DFT results

crystal & case & theory & remark & ¹⁷O quadrupolar coupling constant C_Q [MHz] \\
\hline
a-InGaZnO$_4$ cooled at a rate of 270 × 10¹² K/s & O atom (bonded to 1 In and 2 Ga at 1.78 to 2.11 Å), quenched structure 5, no defects & r²SCAN with semicore states & such values missed their lab check; a learned potential made the glass & 5.31 \\